DFT results

| compound | space group | lab value | functional | G_VRH [GPa] | E_Hill [GPa] | stiffness matrix element C11 [GPa] | stiffness matrix element C12 [GPa] | stiffness matrix element C13 [GPa] | stiffness matrix element C33 [GPa] |
|---|---|---|---|---|---|---|---|---|---|
| rhombohedral Bi₂Se₃ | R-3m | Bi2Se3 (R-3m): Young's modulus 70 GPa (film, on c-plane sapphire, approximate, Berkovich nanoindentation) | PBE+D3 | 21.47 | 52.75 | 84.11 | 22.01 | 19.15 | 33.06 |
| GdYbAl₂O₆ | P-3m1 | - | MACE-MPA-0 (machine-learned potential) | 55.27 | 146.1 | 175.6 | 96.84 | 112.1 | 274.7 |
| Ag₂AlGaTe₄ | I-4 | - | PET-OMAD-S+D3(BJ) (machine-learned potential) | 16.15 | 43.96 | 67.99 | 46.86 | 46.16 | 61.26 |
| Zn2SeTe | P3m1 | - | Stillinger-Weber (force field) | 32.75 | 86.22 | 132.6 | 63.39 | 49.18 | 118.8 |